DFT (r2SCAN) predicts that Ga9Fe2Ca (P6/mmm) has an elastic stiffness C11 of 157 GPa, an elastic stiffness C12 of 70.6 GPa, an elastic stiffness C13 of 49.0 GPa, an elastic stiffness C33 of 106 GPa and an elastic stiffness C44 of 58.5 GPa.

DFT (r2SCAN) gives dimanganese nitride (C2/m) an elastic stiffness C44 of 83.7 GPa, an elastic stiffness C55 of 90.8 GPa, an elastic stiffness C66 of 99.9 GPa, an elastic stiffness C15 of -26.0 GPa, an elastic stiffness C25 of 6.6 GPa and an elastic stiffness C35 of -14.7 GPa.